rigid-ion Morse (force field) gives Mg3Ti2O7 (space group Cmc21) (-1.2% biaxial strain in the (001) plane) an atomic volume of 10.1 A^3/atom.
DFT-PBEsol predicts that orthorhombic HfNbO6Sr2 (space group #47) has a formation energy from the elements of -3.20 eV atom⁻¹.
PBE+D3(BJ) gives NbS2Cl2 (space group C2/m) (-1.6% uniaxial strain along [100]) an electron effective mass of 0.94 m0.
rev-vdW-DF2 predicts that monoclinic PdPtSe4 (space group #14) (+0.5% biaxial strain in the (001) plane) has an E(ε) − E(0) of 0.371 meV/atom and an average in-plane stress (tensile positive) of 0.579 GPa.
GFN1-xTB (tight binding) gives Sn5Ge6Si3 (space group R3m) (-0.5% biaxial strain in the (0001) plane) an atomic volume of 26.5 A^3/atom.
WC gives orthorhombic AlCuNb2 (space group #47) an atomic volume of 15.5 A^3/atom.
DFT-PBE predicts that tetragonal C2TaW (space group #123) (+1.2% biaxial strain in the (100) plane) has a N(E) within ~0.2 eV of EF of 0.415 states/eV per atom, a mean Fermi velocity ⟨vF⟩ of 8.080 10⁵ m/s and an average in-plane stress (tensile positive) of 7.282 GPa.
PET-MAD-S 1.6 (machine-learned potential) predicts that trigonal BeHgS8Zn6 (space group #156) has a G_VRH of 31.63 GPa, a Young's modulus (Voigt–Reuss–Hill average) of 83.00 GPa, a single-crystal elastic constant C11 of 113.7 GPa, a single-crystal elastic constant C12 of 53.98 GPa, a single-crystal elastic constant C13 of 45.37 GPa and a single-crystal elastic constant C33 of 147.6 GPa.